Computed values

crystal	functional	remark	rate per path of hopping in the second easiest direction (25 °C) [s⁻¹]	rate per path of hopping in the second easiest direction (100 °C) [s⁻¹]	rate per path of hopping in the second easiest direction (250 °C) [s⁻¹]	rate per path of hopping in the second easiest direction (400 °C) [s⁻¹]
Sb adatom on bare NiAl(110)	transition-state theory on RPBE with r²SCAN+rVV10's prefactor	the same calculation in r2SCAN+rVV10 missed its lab check on barriers	2700	160000	1.7e+07	2.2e+08
a single Mg adatom on bare AlN(10-10)	transition-state theory on r²SCAN+rVV10	this method missed its lab check on barriers	0.0024	4.2	21000	2.4e+06